Calculated properties

niobium tetratelluride(110) surface in P4/mcc, no. 124 / r2SCAN+rVV10 / γ<sub>surf</sub> 0.32 J/m^2
omega-phase zirconium(11-20) surface / r2SCAN / γ<sub>surf</sub> 1.85 J/m^2; vs measured: Zr (α (hcp), P63/mmc): mean surface energy = 1.9 J/m²
scheelite-type BaWO4 in I41/a, (114) surface / r2SCAN / γ<sub>surf</sub> 0.55 J/m^2
strontium indium iodide (SrIn<sub>2</sub>I<sub>8</sub>) in C2/m, no. 12, (311) face / r2SCAN+rVV10 / γ<sub>surf</sub> 0.16 J/m^2
lithium praseodymium antimonide (LiPrSb) in Pnma, no. 62, (101) face / r2SCAN / γ<sub>surf</sub> 0.77 J/m^2
ZrRhSn intermetallic in P-62c, no. 190, (10-10) face / r2SCAN / γ<sub>surf</sub> 1.59 J/m^2
Fe<sub>2</sub>Co<sub>3</sub> intermetallic in I4/mmm, no. 139, (110) face / r2SCAN / γ<sub>surf</sub> 2.68 J/m^2
Hf3SnO8 in P1, (-111) surface / r2SCAN / γ<sub>surf</sub> 1.35 J/m^2
fluorine(201) surface in Cmce, no. 64 / r2SCAN+rVV10 / γ<sub>surf</sub> 0.11 J/m^2
Zr<sub>3</sub>Zn<sub>11</sub> intermetallic in Immm, no. 71, (121) face / r2SCAN / γ<sub>surf</sub> 1.57 J/m^2
cobalt aluminum silicide (CoAlSi) in P2<sub>1</sub>/m, no. 11, (001) face, spin-unpolarized / r2SCAN / γ<sub>surf</sub> 1.59 J/m^2
ReRh<sub>2</sub>Pt<sub>2</sub> intermetallic in I4/mmm, no. 139, (103) face / r2SCAN / γ<sub>surf</sub> 2.33 J/m^2